DFT results

Q: What does LDA+U give for Au2CaSiTe4 (space group I-42m, No. 121)?
A: The volume per atom is 30.8 A^3/atom.

Q: What does DFT (r2SCAN) give for Ga2SbAs (space group I-42d) (remark: without LO-TO splitting)?
A: The highest Γ-point phonon frequency is 254 1/cm.